{"formula": "a-HfO2 with an OH site density of 6.7 sites/nm²", "case": "reaction C3H9Si* + H2O → C3H10OSi + H* at a full inhibitor layer of (dimethylamino)trimethylsilane (bound by SiMe3(NMe2) + H* → SiC3H9* + C2H7N; 2.5 per nm²), 1.19 nm² supercell, gas pressure 10 Pa", "xc": "transition-state theory on rev-vdW-DF2//r2SCAN+rVV10", "remark": "r2SCAN+rVV10 missed its lab check on layers' densities and losses; a higher saddle may lie on the way; one patch of a glass that a learned potential made; with estimated vibrations", "log₁₀ of the net reaction rate per surface site (s⁻¹) at 150 °C, side reactions ignored": -9.5, "log₁₀ of the net reaction rate per surface site (s⁻¹) at 250 °C, side reactions ignored": -7.6, "log₁₀ of the net reaction rate per surface site (s⁻¹) at 350 °C, side reactions ignored": -6.3, "log₁₀ of the net reaction rate per surface site (s⁻¹) at 450 °C, side reactions ignored": -5.4}
{"formula": "zinc-blende GaP", "sg": "F-43m", "case": "Zn on Ga's site, charge -1, no free-carrier scattering, 1e20 defects/cm³, 300 K, relaxation-time approximation", "xc": "HSE06 (partly with r2SCAN force constants) + T-matrix and Boltzmann transport", "remark": "the same calculation in r2SCAN missed its lab check on dopants that give free carriers; the defect's scattering is probably a little low", "phonon frequency f_50 at 50% of the accumulated κ_ph [THz]": 2.0, "phonon MFP at 50% thermal conductivity accumulation [nm]": 860}
{"formula": "reduced-density amorphous InGaZnO4 (ρ = 4.75 g cm⁻³)", "case": "Ga atom (neighbours O at 1.84, 1.87 and 1.92 Å; H at 1.60 Å; nearest metal Ga at 3.07 Å; 1.6 Å from the defect) at interstitial H (charge -1; as H on metal; nearest metals Ga at 1.6 Å, Zn at 2.1 Å, Ga at 3.2 Å, Zn at 3.4 Å and In at 3.7 Å)", "xc": "r²SCAN", "remark": "not checked against measurements; a learned potential made the glass; usually not the lowest form at this charge; without the cell's charged background, about 0.2 eV higher per unit of positive charge; with the core hole its sign may differ", "initial-state chemical shift of the Ga 1s binding energy from its mean in the defect-free film [eV]": -0.12, "initial-state ΔBE(Ga 1s) vs. the same atom without the defect [eV]": -0.01}
{"formula": "interstitial H near the interface of amorphous Al2O3 on amorphous SiO2", "case": "2.1 Å into the amorphous Al2O3 from interface 1, bonded to 1 O at charge +1, bonded to 2 Al at charge -1", "xc": "HSE", "remark": "one site in one model; its depth differs with its charge; this method missed its lab check", "thermodynamic transition level ε(+1/-1) relative to the valence band maximum of amorphous Al2O3 [eV]": 3.43, "depth of the (+1/-1) defect level below the conduction band edge of amorphous Al2O3 [eV]": 2.01, "thermodynamic transition level ε(+1/-1) relative to the valence band maximum of amorphous SiO2 [eV]": 3.95, "depth of the (+1/-1) defect level below the conduction band edge of amorphous SiO2 [eV]": 3.53}
{"formula": "Hf0.5Zr0.5O2:(Y,Ta) in the polar Pca2₁ phase, on 6.25% and 6.25% of cation sites respectively", "case": "(001)-oriented film, ε = -2% (biaxial), one Hf14Zr14Y2Ta2O64 special quasirandom structure, monodomain, x1 along the long cell axis, x3 along P referenced to fluorite", "xc": "DFT-LDA", "remark": "not checked against measurements", "e33 [C/m2]": -1.07, "e31 [C/m2]": -0.68, "e32 [C/m2]": -1.57, "e15 [C/m2]": 0.03, "e24 [C/m2]": 0.92}
{"formula": "beta-Si3N4", "case": "complex of a silicon monovacancy and a substitutional germanium impurity at the silicon site, charge-state-specific ground-state geometry", "xc": "r²SCAN", "remark": "the supercell may bias an open shell's anisotropy; not checked against measurements", "lowest principal value of the elastic dipole tensor for q = -1, E_F = E_VBM (positive = expansive) [eV]": -5.2, "intermediate principal value of the elastic dipole tensor (positive = expansive) for charge state -1, Fermi level at the VBM [eV]": 6.9, "P_1 in the -1 charge state for E_F = E_v (elastic dipole principal values ordered P_1 ≥ P_2 ≥ P_3, positive for dilatation of the crystal) [eV]": 10.1}
{"formula": "gas-phase bond fission of IrCl3(NH2) yielding IrCl2(NH2) + Cl", "xc": "B2GP-PLYP-D3(BJ)//ωB97X-D3(BJ)", "remark": "not checked against measurements; spin-contaminated", "bond dissociation energy at 0 K [eV]": 2.15}
{"formula": "Co-doped polar orthorhombic Hf0.5Zr0.5O2 (Pca2₁) with Co on 6.25% of cation sites and charge-compensating vacancies on 3.12% of O sites", "case": "stress-free, one Hf15Zr15Co2O62 SQS, homogeneous ferroelectric reversal, oxygen shifting across the cation planes via the Pbcm phase", "xc": "r2SCAN+rVV10", "remark": "not checked against measurements", "polarisation switching barrier [meV per formula unit]": 160.0, "energy offset of the reversed-polarization state from the starting state, without dopant migration [meV per formula unit]": 20.0, "spontaneous polarisation along c, taken as half the switched charge [μC cm⁻²]": 69.4}
{"formula": "Ba-doped polar orthorhombic ZrO2 (Pca2₁) with Ba on 3.12% of cation sites and charge-compensating vacancies on 1.56% of O sites", "case": "uniform switching with polar-spacer interchange, (111) film, ε_biax = +3%, one quasirandom Zr31BaO63 cell", "xc": "r2SCAN+rVV10", "remark": "this method missed its lab check; real films switch at far lower fields", "intrinsic coercive field for forward switching, from the steepest slope of the energy path [MV/cm]": 4.8, "intrinsic coercive field for backward switching, from the steepest slope of the energy path [MV/cm]": 4.1}
{"formula": "F-covered RhAl(110) (CsCl structure type), 8.0 F atoms nm⁻², random deposition followed by annealing", "case": "2 structures sampled and averaged, surface repeat unit of 100 Å²", "xc": "PBEsol + Boltzmann transport", "remark": "the same calculation in r2SCAN missed its lab check on pure metals; a wider cell would probably scatter more", "diffusivity of surface scattering, 1 - p (0 if perfectly specular)": 0.376, "(ρ_film − ρ_0)·t/2 for a thick film with two identical surfaces, averaged over current directions [μΩ cm nm]": 10.40, "thickness-normalized surface resistivity contribution, Δρ·t per surface, thick film, [001] current direction [μΩ cm nm]": 12.94, "thickness-normalized surface resistivity contribution, Δρ·t per surface, thick film, [1-10] current direction [μΩ cm nm]": 7.86}
{"formula": "adsorbed O atom (O_ad) on free-standing monolayer 1T-SnSe2", "xc": "dielectric-dependent range-separated hybrid r2SCAN", "remark": "the same atoms are lower as another defect; one charge is never the lowest in HSE06 (negative U); such values missed their lab check", "E(2+/+) - E_VBM [eV]": 0.52, "E_CBM - E(2+/+) [eV]": 1.84, "position of the +2/+1 defect transition level relative to E_vac [eV]": -6.53}
{"formula": "bare WC(0001), ending in W", "case": "reaction MoCl5 → MoCl4* + Cl* at a full inhibitor layer of aniline (bound by aniline → C6H6N* + ½ H2; 3.4 per nm²), less one molecule per cell,, in-plane cell area 0.88 nm²", "xc": "r2SCAN+rVV10", "remark": "not checked against measurements; from a constrained structure, not a true saddle; the true top may be higher", "apparent barrier (transition state vs. separated reactants) [eV]": -3.58, "activation barrier relative to the adsorbed state [eV]": 0.53}